Calculated properties

Formula	Case	Functional	Remark	Result
bare AlN(10-10) surface	band of the C-H stretch of CH3 bonded to N (the 5th highest in wavenumber of 6 such; one mode per cell) at the reacting site after the step Hf(NMe2)4 → Hf(NMe2)3* + NMe2*, lateral cell size 0.9 nm²	PBEsol	not checked against measurements; the product may have lower forms	IIR per cell (E ⊥ surface) 0.2 km/mol
a-InGaZnO4 with 6.9 surface OH sites per nm²	band of the symmetric C-H stretch of CH3 bonded to Al (one mode per cell) at the reacting site after the step O-H* + O-AlMe2* → (O)2AlMe* + CH4 (earlier: AlMe3 monomer binds at O-H and loses Me as CH4), lateral cell size 1.2 nm²	PBEsol	not checked against measurements; one small patch, and a learned potential made the glass; another conformer than in r2SCAN+rVV10; the product may have lower forms; rough, from few k-points	integrated IR absorption intensity per cell, summed over both in-plane polarisations 9.4 km/mol
α-cristobalite SiO2(101) with 4.9 single silanols per nm²	band of the O-H stretch of weakly hydrogen-bonded OH bonded to Si (the 3rd highest in wavenumber of 3 such; one mode per cell) at the reacting site after the step Hf-O-H* + ZrCl4 → Hf-O-ZrCl3* + HCl (earlier: HfCl4 binds at O-H and loses Cl as HCl, then H2O replaces the grafted group's Cl with OH, releasing HCl (three times)), 1.6 nm² cell	PBEsol	not checked against measurements; the product may have lower forms	IIR per cell (E ⊥ surface) 340 km/mol
(-111) facet of monoclinic HfO2 hydroxylated to 2.3 terminal and 2.3 bridging OH sites per nm²	band of the Hf-O stretch of OH bonded to Hf (one mode per cell) at the reacting site after the step O-H* + RuCp2 → O-Ru(C5H5)* + CpH, lateral cell size 1.3 nm²	r²SCAN+rVV10	not checked against measurements; the product may have lower forms; less sure, as it couples to atoms that were held	IIR per cell (E ⊥ surface) 19 km/mol